{"formula": "SnMgAsP", "sg": "I212121", "xc": "r2SCAN meta-GGA", "volume [Å³/atom]": 26.2}
{"formula": "ZrPd6Zn", "sg": "P4/mmm", "xc": "r2SCAN meta-GGA", "formation energy [eV/atom]": -0.62}
{"formula": "Sc4Sb3Se", "sg": "Cmmm", "xc": "r²SCAN+rVV10", "bulk modulus [GPa]": 75}
{"formula": "In3Mg5 (110)", "sg": "Cmmm", "xc": "r²SCAN+rVV10", "work function [eV]": 3.85}